Computed values

r²SCAN predicts that BaPdCdGa (R3m) (on the lattice of BaPdInGa) has a density of states within about 0.2 eV of the Fermi level of 0.562 states/eV per atom and a mean Fermi velocity of 5.260 10⁵ m/s.

PET-MAD-S 1.6 (machine-learned potential) gives BaSc$_{2}$As$_{2}$ (I4/mmm) a lowest optical phonon at the zone centre (negative if imaginary) of 55.56 cm⁻¹.

evGW0@r²SCAN gives SrLa2TiO6 (R-3) (on the lattice of CaLa2TiO6) a computed band gap of 5.86 eV.

r²SCAN gives ScGa$_{2}$Al$_{2}$N$_{5}$ (R3m) (+1% biaxial strain in the (0001) plane, other dimensions held) (remark: without LO-TO splitting) a top optical phonon of 793 cm-1.

HSE06 predicts that Hf$_{2}$ZrVN$_{4}$ (P3m1) has a computed band gap of 0.00 eV.

PET-OMAD-S (machine-learned potential) predicts that Cd7SeTe6 (R3m) has an elastic constant C44 of 11.78 GPa, a Poisson's ratio (Hill average) of 0.350, a longitudinal speed of sound in a polycrystal of 3.189 km/s, a transverse speed of sound in a polycrystal of 1.532 km/s and an elastic Debye temperature of 159.3 K.

GGA-PBEsol gives Li$_{2}$TlInI$_{4}$ (P2/m) a static permittivity of 20.9.

GGA-PBEsol gives BaLa$_{2}$SnO$_{6}$ (R3) (-3% uniaxial strain along [0001]) (remark: without LO-TO splitting) a top optical phonon of 559 cm-1.

GGA-PBEsol predicts that Zr$_{5}$Te (C2/m) has a lowest optical phonon at the zone centre (negative if imaginary) of 83.64 cm⁻¹.

r²SCAN gives RaPbSO$_{6}$ (P312) a lowest optical phonon at the zone centre (negative if imaginary) of 70.53 cm⁻¹.

r²SCAN+D3(BJ)-ATM gives VWSe$_{3}$Te (P3m1) a largest spin moment on one atom of 1.062 μB.

revM06 gives Al$_{3}$N$_{2}$P (Imm2) (+1.6% biaxial strain in the (001) plane) a computed band gap of 2.17 eV.

rev-vdW-DF2 gives B6Sb5P (P31m) (+4.5% shear strain between [11-20] and [0001]) a computed smallest direct gap of 1.098 eV.

PET-OMat-S (machine-learned potential) gives BaSrBiVO$_{6}$ (R3) (on the lattice of BaSrBiSbO6) a lowest optical phonon at the zone centre (negative if imaginary) of 88.49 cm⁻¹.

HISS gives chalcopyrite cadmium tin arsenide (+3% uniaxial strain along [110]) a computed band gap of 0.52 eV. Experiment gives unstrained CdSnAs2 (chalcopyrite, I-42d) a band gap of 0.26 eV (0 K).

PBEsol+DMFT gives NbWPd$_{2}$ (Pmmm) a largest lasting moment of a d shell in the paramagnet of 0.053 μB, a largest instantaneous moment of a d shell of 1.737 μB and a mass enhancement of the quasiparticles of 1.060.